Simulation summary

orthorhombic indium gallium arsenide InGa₂As₃ in C222₁, no. 20 by GGA-PBEsol => density 5.431 g cm⁻³, avg. NN distance rNN 2.484 Å, a-axis length 5.814 Å, b 17.37 Å, c-axis lattice parameter 5.801 Å
tetragonal aluminum gallium nitride AlGaN₂ in P4/mmm, no. 123 by GGA-PBEsol => density 5.840 g cm⁻³, avg. NN distance rNN 2.069 Å, a-axis length 2.926 Å, c-axis lattice parameter 4.142 Å, average nearest-neighbor distance at the 6-coordinate Al site 2.070 Å
cubic magnesium silicide by GGA-PBEsol => density 2.018 g cm⁻³, avg. NN distance rNN 2.737 Å, a-axis length 6.320 Å, average nearest-neighbor distance at the 8-coordinate Si site 2.737 Å [experiment: density = 1.94 g/cm³ (cubic, 298 K), a = 6.351 Å (β, cubic, precipitate phase in Al-Mg-Si alloys)]
GeSc2Te4 in Cmme by GGA-PBEsol => density 5.745 g cm⁻³, avg. NN distance rNN 2.883 Å, a-axis length 8.146 Å, b 11.50 Å, c-axis lattice parameter 8.302 Å
trigonal HfSnS₂Se₂ in P3̄m1, no. 164 by PBE+D3(BJ) => density 6.178 g cm⁻³, avg. NN distance rNN 2.626 Å, a-axis length 3.692 Å, c-axis lattice parameter 11.82 Å, average nearest-neighbor distance at the 6-coordinate Hf site 2.662 Å
hexagonal magnesium nickel silicide MgNi₂Si in P6₃/mmc, no. 194 by GGA-PBEsol => density 5.389 g cm⁻³, avg. NN distance rNN 2.382 Å, a-axis length 3.874 Å, c-axis lattice parameter 8.052 Å, average nearest-neighbor distance at the 14-coordinate Mg site 2.798 Å
cubic Pt₃Sb₂Se₂ in I2₁3, no. 199 by GGA-PBE => density 10.78 g cm⁻³, avg. NN distance rNN 2.548 Å, a-axis length 8.472 Å, average nearest-neighbor distance at the 6-coordinate Sb site 2.906 Å
Mg7Nb in Fm-3m by GGA-PBE => density 2.575 g cm⁻³, avg. NN distance rNN 3.107 Å, a-axis length 8.787 Å, average nearest-neighbor distance at the 12-coordinate Nb site 3.107 Å